Calculated properties

[ωB97M-V//ωB97X-D3(BJ)] gas-phase ligand exchange Ir(hfac)(CO)2 + Al(CH3)3 → Ir(CH3)(CO)2 + Al(hfac)(CH3)2, hfac: hexafluoroacetylacetonate (remark: not checked against measurements): activation enthalpy at 298 K relative to the separated reactants on the singlet surface = 2.1 kJ/mol
[PBE0-D3(BJ)//ωB97X-D3(BJ)] ligand-exchange pathway from ZrF4 + SiH2I2 to ZrF3I + SiH2FI in the gas phase (remark: not checked against measurements): activation enthalpy at 298 K relative to the separated reactants on the singlet surface = 37.2 kJ/mol
[ωB97M-V//ωB97X-D3(BJ)] oxidative addition RuCl2(CO)2(g) + CH3OH(g) → RuH(CH3O)Cl2(CO)2(g) (remark: this method missed its lab check on activation energies): activation enthalpy at 298 K relative to the separated reactants on the singlet surface = 124.3 kJ/mol
[ωB97M-V//ωB97X-D3(BJ)] vapor-phase conversion of WCl6 to W(CH3C(O)O)Cl5 by protonolysis with CH3C(O)OH (byproduct HCl) (remark: this method missed its lab check on activation energies; part of the path wasn't followed, so the barrier may be higher): activation enthalpy at 298 K relative to the separated reactants on the singlet surface = 67.4 kJ/mol
[PBE0-D3(BJ)//ωB97X-D3(BJ)] the gas-phase ligand exchange AlH2(CH3) + SiH4 → AlH3 + SiH3CH3 (remark: not checked against measurements): activation enthalpy at 298 K relative to the separated reactants on the singlet surface = 75.1 kJ/mol
[PW6B95-D3(BJ)//ωB97X-D3(BJ)] vapor-phase conversion of TaI5 to Ta((CH3)3CNH)I4 by protonolysis with (CH3)3CNH2 (byproduct HI) (remark: the same calculation in ωB97M-V missed its lab check on activation energies): activation enthalpy at 298 K relative to the separated reactants on the singlet surface = 33.3 kJ/mol
[ωB97M-V//ωB97X-D3(BJ)] the gas-phase abstraction Ru(cymene)(tmm) + CH3 → Ru(cyclo[C(CH(CH3)2)CHCHC(CH2)CHCH])(tmm) + CH4, cymene: p-cymene, tmm: trimethylenemethane (remark: this method missed its lab check on activation energies): enthalpy of the doublet transition state relative to the separated reactants at 298 K = 46.4 kJ/mol
[CCSD(T)//ωB97X-D3(BJ)] the gas-phase insertion RhH(CO)4 + SiF2 → Rh(SiHF2)(CO)4 (remark: the same calculation in ωB97M-V missed its lab check on activation energies; its basis overbinds saddles with such heavy atoms, so the barrier is probably too low): activation enthalpy at 298 K relative to the separated reactants on the singlet surface = 94.5 kJ/mol